DFT results

When KGdTa<sub>2</sub>O<sub>7</sub> (No. 123) is calculated with r2SCAN shifted to the HSE06 gap, the refractive index extrapolated to infinite wavelength is 1.94, the electronic dielectric constant is 3.77, the n at 589 nm is 1.98, the Δn (long-wavelength limit) is 0.046, the Δn at 589 nm is 0.042 and the ν<sub>d</sub> is 35. When half-Heusler ErNiSb is calculated with r2SCAN shifted to the HSE06 gap (remark: 4f levels left out), the refractive index extrapolated to infinite wavelength is 3.96, the electronic dielectric constant is 15.7, the n at 589 nm is 4.68, the direct absorption edge (α = 1 μm⁻¹) is 1.54 eV, the computed absorption onset energy minus bandgap is 1.12 eV and the direct absorption edge (α = 10 μm⁻¹) is 1.58 eV. We ran r2SCAN+rVV10 shifted to the HSE06 gap on SiP<sub>2</sub>Se<sub>6</sub> (No. 146) and found that its refractive index extrapolated to infinite wavelength is 2.94, its electronic dielectric constant is 8.65, its n at 589 nm is 3.48, its Δn (long-wavelength limit) is 0.619, its Δn at 589 nm is 0.985 and its direct absorption edge (α = 1 μm⁻¹) is 2.00 eV. We ran r2SCAN+rVV10 shifted to the HSE06 gap on AuBrF<sub>6</sub> (No. 4) and found that its refractive index extrapolated to infinite wavelength is 1.75, its electronic dielectric constant is 3.06, its n at 589 nm is 1.79, its Δn (long-wavelength limit) is 0.314, its Δn at 589 nm is 0.342 and its ν<sub>d</sub> is 27. When Al<sub>8</sub>SiO<sub>14</sub> (No. 26) is calculated with r2SCAN shifted to the HSE06 gap, the refractive index extrapolated to infinite wavelength is 1.60, the electronic dielectric constant is 2.55, the n at 589 nm is 1.61, the Δn (long-wavelength limit) is 0.006, the Δn at 589 nm is 0.005 and the ν<sub>d</sub> is 73. When NaLiBa<sub>2</sub>Cl<sub>6</sub> (No. 14) is calculated with r2SCAN+rVV10 shifted to the HSE06 gap, the refractive index extrapolated to infinite wavelength is 1.73, the electronic dielectric constant is 2.99, the n at 589 nm is 1.75, the Δn (long-wavelength limit) is 0.011, the Δn at 589 nm is 0.012 and the ν<sub>d</sub> is 46. We ran r2SCAN+rVV10 shifted to the HSE06 gap on BaSrGeS<sub>4</sub> (No. 11) and found that its refractive index extrapolated to infinite wavelength is 2.19, its electronic dielectric constant is 4.79, its n at 589 nm is 2.27, its Δn (long-wavelength limit) is 0.049, its Δn at 589 nm is 0.050 and its ν<sub>d</sub> is 20. We ran r2SCAN shifted to the HSE06 gap on MgMnHfS<sub>4</sub> (No. 74) and found that its refractive index extrapolated to infinite wavelength is 2.48, its electronic dielectric constant is 6.14, its n at 589 nm is 2.72, its Δn (long-wavelength limit) is 0.108, its Δn at 589 nm is 0.193 and its direct absorption edge (α = 1 μm⁻¹) is 2.40 eV.